r2SCAN gives RuFeY [Imma] (remark: metallic, and in good metals electrons carry most of the heat) a B/G of 2.90, a vl of 4.92 km s⁻¹, a speed of sound (transverse waves) of 2.39 km s⁻¹, an average elastic wave velocity vm of 2.68 km s⁻¹, a ΘD of 309 K and a minimum lattice thermal conductivity of 0.81 W/(m K).
r2SCAN gives Cr2ZrSe4 [C2/m] (remark: metallic, and in good metals electrons carry most of the heat) a B/G of 1.88, a vl of 4.58 km s⁻¹, a speed of sound (transverse waves) of 2.56 km s⁻¹, an average elastic wave velocity vm of 2.85 km s⁻¹, a ΘD of 305 K and a minimum lattice thermal conductivity of 0.70 W/(m K).